Calculated properties

## Mg2Pb3 in R-3m, +3.6% shear strain between [0001] and [11-20]
DFT (r2SCAN) results
remark: doubtful
electronic density of states near the Fermi level (within about 0.2 eV): 0.448 states/eV per atom

## GaInScY in P4mm, fixed LaYInGa cell
WC+SOC results
electronic density of states near the Fermi level (within about 0.2 eV): 0.730 states/eV per atom
⟨v_F⟩: 3.792 10⁵ m/s